First-principles data

formula, space group, system, functional, result
cubic W, "Pm-3n, No. 223", beryllium interstitial migration, DFT (r2SCAN), QTAIM (Bader) net atomic charge of Be at the saddle point 1.31 e; magnetic moment of Be at the transition state 0 Bohr magnetons; saddle-point relaxation volume 10.2 Å3; d_min(Be-W) at the TS 2.00 Å
cubic Ta, "Im-3m, No. 229", beryllium substitutional, DFT (r2SCAN), partial charge on beryllium from Bader analysis 0.06 e; local magnetic moment on Be 0 Bohr magnetons; defect relaxation volume -6.6 Å3; shortest beryllium-tantalum distance 2.81 Å
4H-SiC, -, "beryllium replacing carbon, 4H polytype, charge +4, on the C site with 4 Si at 1.89 Å, atom: Be with 3 C at 1.83 Å and 6 Si at 2.31 to 2.39 Å, part of the defect", DFT (r2SCAN), ground-state Bader charge of Be 1.49 e
cubic CoSi2, "Fm-3m, No. 225", "vacancy-mediated migration of beryllium, Si-site substitutional–vacancy pair, vacancy also on the Si site", DFT (r2SCAN), Bader charge of Be in the lowest-energy configuration 1.54 e; Be magnetic moment in the lowest-energy configuration 0 Bohr magnetons; relaxation volume Ω_rel of the lowest-energy state -7.4 Å3; minimum Be-Co distance in the ground state 2.32 Å; minimum Be-Si distance in the ground state 2.46 Å